compound & symmetry & case & method & result \\
\hline
(10-10)-oriented Sn$_2$NiF$_6$ surface & No. 147 & 15.2 Å thin film & HSE06 & total magnetic moment per atom 0.2 μB per atom \\
Ca2Pt3Sb & R-3m & neutral Sb-on-Ca antisite, 24-atom cell & r2SCAN & average outward relaxation of the first-neighbor shell around the defect 0.017 Å; maximum displacement of a host atom from its unrelaxed position 0.566 Å \\